The (10-10) facet of WMoC (tungsten molybdenum carbide) in P-3m1 (film thickness 7.9 Å) was studied in r2SCAN+SOC, where its work function equals 3.85 eV.
the Heusler Cu<sub>2</sub>GaSc(1 1 0) surface (film thickness 6.5 Å) was studied in WC, where its work function equals 3.70 eV.
The (1 0 1) facet of Sc<sub>5</sub>Si<sub>3</sub> (scandium silicide) in I4/mcm (film thickness 11.9 Å) was studied in r2SCAN+rVV10, where its work function equals 3.48 eV.
The (1 0 0) facet of Ca<sub>2</sub>Pd<sub>3</sub>Sb<sub>2</sub> (calcium palladium antimonide) in C2/m (film thickness 9.9 Å) was studied in hybrid DFT (HSE06), where its work function equals 3.62 eV.
the intermetallic RhPt<sub>4</sub>Al<sub>5</sub>(1 0 1) surface in P4/m (film thickness 11.3 Å) was studied in DFT (r2SCAN), where its work function equals 4.64 eV.
Within SG4, the C<sub>3</sub>N<sub>2</sub>Zr<sub>6</sub>(1 1 0) surface in C2/m (film thickness 4.7 Å) is found to have a work function of 2.81 eV.
The (11-20) facet of CoPtGe<sub>4</sub> (cobalt platinum germanide) in R-3m (film thickness 8.1 Å) was studied in hybrid DFT (HSE06), where its work function equals 4.93 eV.
The (1 0 0) facet of MgNiSi (magnesium nickel silicide) in P4/nmm (film thickness 5.8 Å) was studied in DFT (PBEsol), where its work function equals 4.42 eV.